First-principles data

Task: estimate the r2SCAN result for LiHf3AlC4 in R3m.
Answer: formation energy -0.71 eV/atom

Q: What does r²SCAN+rVV10 give for Cu3ZnTe4 in I-42m?
A: The contrast of the reflectance between polarisations at 633 nm is 2 points.

Q: What does r2SCAN give for intermetallic YNi2 in Fd-3m, No. 227?
A: The root-mean-square Fermi velocity is 3.71 10⁵ m/s, the plasma frequency along a is 2.97 eV, the plasma frequency along b is 2.97 eV and the plasma frequency along c is 2.97 eV.

Q: What does r2SCAN give for the (100) face of intermetallic ErNbRuOs in F-43m, No. 216?
A: The work function is 3.68 eV.